First-principles data

GGA-PBEsol predicts that the Zr-V-Sn compound ZrV5Sn2 (P-4m2) has a volume of 16 Å³ per atom.